Computed values

Within transition-state theory on r²SCAN+rVV10, the reaction O-H* + MoCl5 → O-MoCl4* + HCl at a full inhibitor layer of ethanethiol (bound by EtSH + OH* → C2H5S* + H2O; 4.5 per nm²) on amorphous Al2O3 with 7.2 OH per nm² (1.11 nm² cell, gas at 10 Pa) (remark: not checked against measurements; an unconfirmed saddle; one patch of a glass that a learned potential made; the slab has a lower form; with estimated vibrations) is found to have a log10 of the net rate per site in s⁻¹, ignoring competing reactions (250 °C) of -11.9, a log10 of the net rate per site in s⁻¹, ignoring competing reactions (400 °C) of -9.7 and a log10 of the net rate per site in s⁻¹, ignoring competing reactions (550 °C) of -8.4. Within transition-state theory on optB88-vdW//r²SCAN+rVV10, the reaction aniline → NHPh* + H* (by N-H scission, opening one of the surface's Si-N bonds) on amorphous Si3N4 with 4.3 NH2 and 4.3 NH per nm² (1.16 nm² cell, gas at 10 Pa) (remark: r2SCAN+rVV10 missed its lab check on sticking probabilities; its edge-sharing tetrahedra may be unusually reactive; one patch of a glass that a learned potential made; the adsorbed and transition states count from slightly different forms of the surface; the product can fall back, so it assumes a further step that takes 1 s; the slab has a lower form) is found to have a log10 of the net rate per site in s⁻¹, ignoring competing reactions (150 °C) of -8.1, a log10 of the net rate per site in s⁻¹, ignoring competing reactions (250 °C) of -7.1, a log10 of the net rate per site in s⁻¹, ignoring competing reactions (350 °C) of -7.9 and a log10 of the net rate per site in s⁻¹, ignoring competing reactions (450 °C) of -8.7. The reaction Hf(OiPr)4 → C12H27HfO4* + H* (by C-H scission; Hf(OiPr)4 = tetraisopropoxohafnium) at a full inhibitor layer of acetic acid (bound by AcOH → C2H3O2* + ½ H2; 7.4 per nm²) on clean W(110) surface (1.48 nm² periodic slab, gas held at 10 Pa) was studied in transition-state theory on rev-vdW-DF2//r²SCAN+rVV10 (remark: not checked against measurements; from a constrained structure, not a true saddle; the final products' energy is unknown; the inhibitors move aside, over an unknown barrier; with estimated vibrations), where its log10 of the net rate per site in s⁻¹, ignoring competing reactions (150 °C) equals -49.5, its log10 of the net rate per site in s⁻¹, ignoring competing reactions (250 °C) equals -41.2 and its log10 of the net rate per site in s⁻¹, ignoring competing reactions (350 °C) equals -35.6. The reaction O-H* + MoOCl4 → O-MoCl4(OH)* on α-cristobalite SiO2(101) with 4.9 single silanols per nm² (1.63 nm² cell, gas at 10 Pa) was studied in transition-state theory on ωB97M-V//r²SCAN+rVV10 (remark: r2SCAN+rVV10 missed its lab check on sticking probabilities; a higher saddle may lie on the way; the product can fall back, so it assumes a further step that takes 1 s; with estimated vibrations), where its log10 of the net rate per site in s⁻¹, ignoring competing reactions (150 °C) equals -12.6, its log10 of the net rate per site in s⁻¹, ignoring competing reactions (250 °C) equals -12.8, its log10 of the net rate per site in s⁻¹, ignoring competing reactions (350 °C) equals -12.9 and its log10 of the net rate per site in s⁻¹, ignoring competing reactions (450 °C) equals -13.0. The reaction Ru(dmbd)(CO)2* + H2 → Ru(dmbd)(CO)(H2)* + CO on amorphous TiO2 with 4.1 OH sites per square nanometer on which Ru(dmbd)(CO)3 has released CO to leave adsorbed Ru(dmbd)(CO)2 (1.46 nm² periodic slab, gas held at 10 Pa) was studied in transition-state theory on rev-vdW-DF2//r²SCAN+rVV10 (remark: not checked against measurements; one patch of a glass that a learned potential made; the ligand could probably leave far faster unaided; with estimated vibrations), where its log10 of the net rate per site in s⁻¹, ignoring competing reactions (150 °C) equals -14.6, its log10 of the net rate per site in s⁻¹, ignoring competing reactions (250 °C) equals -10.7, its log10 of the net rate per site in s⁻¹, ignoring competing reactions (350 °C) equals -8.1 and its log10 of the net rate per site in s⁻¹, ignoring competing reactions (450 °C) equals -6.2. Within transition-state theory on r²SCAN+rVV10, the reaction Hf(OtBu)4 → C16H35HfO4* + H* (by C-H scission; Hf(OtBu)4 = tetrakis(tert-butoxo)hafnium) at a full inhibitor layer of (dimethylamino)trimethylsilane (bound by SiMe3(NMe2) → SiC5H14N* + ½ H2; 1.9 per nm²) on clean Ru(0001) surface (1.57 nm² periodic slab, gas held at 10 Pa) (remark: not checked against measurements; an unconfirmed saddle; assumes that the H is carried off; the inhibitors move aside, over an unknown barrier; with estimated vibrations) is found to have a log10 of the net rate per site in s⁻¹, ignoring competing reactions (150 °C) of -9.5, a log10 of the net rate per site in s⁻¹, ignoring competing reactions (250 °C) of -8.8 and a log10 of the net rate per site in s⁻¹, ignoring competing reactions (350 °C) of -8.3. Within transition-state theory on rev-vdW-DF2//r²SCAN+rVV10, the reaction RuO4 → RuO3* + O* at a full inhibitor layer of hexafluoroacetylacetone (enol) (bound by Hhfac → C5HO2F6* + ½ H2; 2.7 per nm²) on clean Cu(111) surface (1.48 nm² periodic slab, gas held at 10 Pa) (remark: not checked against measurements; an unconfirmed saddle; the inhibitors move aside, over an unknown barrier; the product can fall back, so it assumes a further step that takes 1 s; with estimated vibrations) is found to have a log10 of the net rate per site in s⁻¹, ignoring competing reactions (150 °C) of -10.3, a log10 of the net rate per site in s⁻¹, ignoring competing reactions (250 °C) of -8.2 and a log10 of the net rate per site in s⁻¹, ignoring competing reactions (350 °C) of -6.7. The reaction Ru(tmm)(CO)3 → C7H5O3Ru* + H* (by C-H scission; Ru(tmm)(CO)3 = tricarbonyl(trimethylenemethane)ruthenium) on clean Mo(110) surface (1.12 nm² periodic slab, gas held at 10 Pa) was studied in transition-state theory on rev-vdW-DF2//r²SCAN+rVV10 (remark: this method missed its lab check on sticking probabilities; assumes that the H is carried off; the adsorbed molecule has a nearly broken bond; with estimated vibrations), where its log10 of the net rate per site in s⁻¹, ignoring competing reactions (150 °C) equals 4.2, its log10 of the net rate per site in s⁻¹, ignoring competing reactions (250 °C) equals 4.2, its log10 of the net rate per site in s⁻¹, ignoring competing reactions (350 °C) equals 4.1 and its log10 of the net rate per site in s⁻¹, ignoring competing reactions (450 °C) equals 4.1. Within transition-state theory on HSE06-D3(BJ)//r²SCAN+rVV10, the reaction OH* + AcOH → OAc* + H2O (AcOH = acetic acid) on non-crystalline Ta2O5 with 4.7 surface OH groups per square nanometer (1.27 nm² periodic slab, gas held at 10 Pa) (remark: r2SCAN+rVV10 missed its lab check on sticking probabilities; an approximate top, which may be no true saddle; an upper limit; one patch of a glass that a learned potential made; the slab has a lower form; with estimated vibrations) is found to have a log10 of the net rate per site in s⁻¹, ignoring competing reactions (150 °C) of 2.9, a log10 of the net rate per site in s⁻¹, ignoring competing reactions (250 °C) of 4.4, a log10 of the net rate per site in s⁻¹, ignoring competing reactions (350 °C) of 4.4 and a log10 of the net rate per site in s⁻¹, ignoring competing reactions (450 °C) of 4.3. The reaction MoO2Cl2 → MoO2Cl* + Cl* on amorphous WO3 with an OH density of 4.1 nm⁻², as a model of native W oxide (1.46 nm² periodic slab, gas held at 10 Pa) was studied in transition-state theory on HSE06-D3(BJ)//r²SCAN+rVV10 (remark: r2SCAN+rVV10 missed its lab check on sticking probabilities; one patch of a glass that a learned potential made; the product can fall back, so it assumes a further step that takes 1 s; the saddle may be that of another motion; with estimated vibrations), where its log10 of the net rate per site in s⁻¹, ignoring competing reactions (150 °C) equals -7.1, its log10 of the net rate per site in s⁻¹, ignoring competing reactions (250 °C) equals -8.4, its log10 of the net rate per site in s⁻¹, ignoring competing reactions (350 °C) equals -9.3 and its log10 of the net rate per site in s⁻¹, ignoring competing reactions (450 °C) equals -9.9. Within transition-state theory on r²SCAN+rVV10, the reaction [C4H7O]* + Ru(EtCp)(dmpd) → dmpd* + [C4H7O]Ru(EtCp)* (Ru(EtCp)(dmpd) = (2,4-dimethylpentadienyl)(ethylcyclopentadienyl)ruthenium) at a full inhibitor layer of butanal (bound by butanal → C4H7O* + ½ H2; 5.6 per nm²), less one molecule per cell, on clean TiN(100) surface (1.78 nm² periodic slab, gas held at 10 Pa) (remark: not checked against measurements; a structure isn't fully relaxed; from a constrained structure, not a true saddle; the final products' energy is unknown; with estimated vibrations) is found to have a log10 of the net rate per site in s⁻¹, ignoring competing reactions (150 °C) of -50.5, a log10 of the net rate per site in s⁻¹, ignoring competing reactions (250 °C) of -41.1 and a log10 of the net rate per site in s⁻¹, ignoring competing reactions (350 °C) of -34.7. Within transition-state theory on rev-vdW-DF2//r²SCAN+rVV10, the reaction O-H* + MoCl5 → O-MoCl4* + HCl on amorphous HfO2 with 6.7 OH per nm² (1.19 nm² cell, gas at 10 Pa) (remark: this method missed its lab check on sticking probabilities; includes a rearrangement of the surface; one patch of a glass that a learned potential made; other bonds change too; the saddle may be that of another motion; with estimated vibrations) is found to have a log10 of the net rate per site in s⁻¹, ignoring competing reactions (150 °C) of 2.8, a log10 of the net rate per site in s⁻¹, ignoring competing reactions (250 °C) of 4.0, a log10 of the net rate per site in s⁻¹, ignoring competing reactions (350 °C) of 4.1 and a log10 of the net rate per site in s⁻¹, ignoring competing reactions (450 °C) of 4.1.